Computed values

formula	case	method	remark	result
amorphous 3:1:1 indium-gallium-zinc oxide	Ga atom (bonded to 5 O; 3.74 Å from the defect) at an O vacancy with one H 3.6 Å away (charge -1; as H on metal; the missing O was bonded to 3 In; the metals nearest to the vacant site are Ga at 1.7 Å, In at 1.7 Å, In at 2.3 Å, In at 3.1 Å and In at 3.1 Å)	LAK on r²SCAN geometries	such values missed their lab check; a learned potential made the glass; it may ionize in a larger cell; metals trap two of the electrons, and in HSE06 such forms are almost never as stable as charge +1; the sign means little, as η is near 1	quadrupole coupling C_Q of ⁷¹Ga -17.4 MHz
In-Ga-O in the amorphous phase (In:Ga at. ratio 2:1)	O atom (neighbours Ga at 1.83 Å (which has 4 O), Ga at 1.95 Å (5 O), In at 2.08 Å (6 O); 2.68 Å from the defect) at an O vacancy holding two H (charge 0; as two H on metals; the missing O was bonded to 1 In and 2 Ga; nearest metals Ga at 1.9 Å, Ga at 2.0 Å, In at 2.5 Å, In at 3.1 Å and In at 3.3 Å)	LAK ΔSCF on r²SCAN geometries	not checked against measurements; a learned potential made the glass	core-level O 1s binding-energy shift (relative to its element's mean in the defect-free film) 0.03 eV